compound  symmetry  functional  remark  result
TiV2W2  P21/m  r²SCAN  -  mean Bader basin volume V_Bader of Ti 10.2 Å³; mean Bader basin volume V_Bader of V 12.2 Å³; mean Bader basin volume V_Bader of W 20.1 Å³
Ta2CaO6  Fm-3m  r²SCAN  -  E_coh (SOC) 6.96 eV per atom
Pb4Sr5  Pnma  r²SCAN  -  saturation magnetic polarisation Js 0.030 T; spin polarization P at the Fermi energy -13 %
RuKIO6  P312  r²SCAN  -  energy above the convex hull 21 meV atom⁻¹; atomisation energy per atom 3.76 eV per atom; D_calc 4.31 g/cm^3; DFT+SOC formation energy -0.925 eV per atom
ZnSiP  C2/m  r²SCAN  -  energy separation between the two highest valence bands 0.14 eV
IrNb3P6O24  R3  r²SCAN  -  single-crystal elastic constant C11 127 GPa; single-crystal elastic constant C12 23.6 GPa; single-crystal elastic constant C13 47.9 GPa; single-crystal elastic constant C33 76.7 GPa; single-crystal elastic constant C44 57.1 GPa; single-crystal elastic constant C14 -12.7 GPa
Co4(C2O4)(PO4)2·2H2O  P21/c  r2SCAN+U+rVV10 shifted to the HSE06 gap  -  refractive index at 589 nm in a direction 6° from the a axis 1.70; refractive index nb at 589 nm 1.72; index of refraction at 589 nm almost perpendicular to the ab-plane 1.79
Pt5Ge  C2/m  r²SCAN  -  reflectivity at 450 nm 58 %; reflectivity at 550 nm 65 %; reflectivity at 633 nm 67 %; reflectivity at 650 nm 67 %
C8H7KS2  P21/c  r2SCAN+rVV10  -  effective electron mass at 15° to the [101] direction 2.8 m₀; effective electron mass at 21° to the [10−1] direction 7.6 m₀; effective mass of electrons along the crystallographic b axis 14 m₀
TaMnTe4  P-3m1  r2SCAN+rVV10  metallic, and in good metals electrons carry most of the heat  Pugh ratio (K/G) 1.95; compressional wave velocity 2.61 km/s; sound velocity vT (shear mode) 1.44 km/s; mean sound velocity vm 1.60 km/s; Debye characteristic temperature 158 K; minimum lattice thermal conductivity 0.34 W m⁻¹ K⁻¹
Ba4Sb6O19  I23  r²SCAN  -  Pugh ratio (K/G) 1.76; compressional wave velocity 5.47 km/s; sound velocity vT (shear mode) 3.11 km/s; mean sound velocity vm 3.46 km/s; Debye characteristic temperature 417 K; minimum lattice thermal conductivity 1.1 W m⁻¹ K⁻¹
InIr4La2Ge3  P-4m2  r²SCAN  -  density of states at the Fermi level with spin-orbit coupling 0.53 per eV per atom
Al2YbCeO6  Imm2  r2SCAN+U  -  volume 10.3 Å³/atom
SmRu4B4  I41/acd  r²SCAN  -  density of states at the Fermi energy 0.76 per eV per atom
Ga9Zn2Ca3  Immm  r²SCAN  -  400–700 nm absorption cross section per volume of a sphere in water in the small-particle limit 10 μm²/μm³; 700–1350 nm absorption cross section per volume of a sphere in water in the small-particle limit 4.8 μm²/μm³
Ta2MoCo9  P4/mmm  r²SCAN  -  reflectivity at 450 nm 65 %; reflectivity at 550 nm 66 %; reflectivity at 633 nm 65 %; reflectivity at 650 nm 65 %